First-principles data

When the etch step (*N)2(*NH)SiCl + H2O(g) → (*N)2SiCl(OH)···*NH2 (H2O adding across the Si-N back bond (to *NH)) on β-Si$_3$N$_4$(0001) with a mixed termination of 6.0 NH$_2$ nm⁻² and 6.0 NH nm⁻² (computational cell spanning 1.50 nm² in the surface plane) is calculated with HSE06-D3(BJ)//r2SCAN+rVV10 (remark: not checked against measurements), the adsorption energy E$_{ads}$ before reaction (negative = exothermic) is -0.39 eV and the energy of reaction from isolated reactants to product at the most favorable site sampled is 1.09 eV.
We ran rev-vdW-DF2//r2SCAN+rVV10 on the reaction SiH3CH3(g) → SiH2CH3* + H* (dissociative adsorption; SiH2CH3 goes to the Si rest atom and H to the Si adatom) at an adatom and the nearest rest atom (bare Si and bare Si) on clean Si(111)-2×2 with adatoms (1.54 nm² cell) (remark: not checked against measurements) and found that its E$_{ads}$ before reaction (negative = bound) is -0.34 eV and its reaction energy relative to the separated reactants is -1.77 eV.
We ran HSE06-D3(BJ)//r2SCAN+rVV10 on the etch step (*O)2SiF2 + H(g) → (*O)SiHF2 + *O• (H• breaking the Si-O back bond, from the Si side) on a-SiO$_2$ with 4.1 F atoms/nm² (initial bond lengths of one Si at the site: Si–F 1.56, 1.58 Å and Si–O 1.60, 1.61 Å, 1.60 Å bond cleaved, 1.45 nm² cell) (remark: not checked against measurements; one patch of a glass that a learned potential made; one site of one small amorphous model; the surface is metastable, as it has a lower form) and found that its adsorption energy E$_{ads}$ before reaction (negative = exothermic) is -0.01 eV and its reaction energy from separated reactants to product is 1.95 eV.
We ran ωB97M-V//r2SCAN+rVV10 with a CCSD(T) cluster correction on the reaction SiH4(g) + Cl* → H* + SiH3Cl(g) (exchange with a surface group; the two bonds swap partners) at a surface Ge atom next to Si on chlorine-passivated silicon (001) surface with 2×1 periodicity (cell cross-section 2.36 nm² parallel to the surface) (remark: not checked against measurements) and found that its E$_{ads}$ before reaction (negative = bound) is -0.16 eV.
When the etch step (*Ge)(*GeH)GeF2 + HF(g) → (*Ge)GeF3 + *GeH2 (HF breaking the Ge-Ge chain bond; once the site has reacted with 1 HF) on hydrogen-terminated germanium (110) with one Ge-H bond per top-layer atom (computational cell spanning 1.36 nm² in the surface plane) is calculated with HSE06-D3(BJ)//r2SCAN+rVV10 with a ωB97M-V cluster correction (remark: not checked against measurements), the adsorption energy E$_{ads}$ before reaction (negative = exothermic) is -0.28 eV and the reaction energy from separated reactants to product is 0.05 eV.